DFT results

compound; space group; theory; μ_0M_s [T]
Fe2AlO4; P4122, tetragonal; r²SCAN+U; 0.16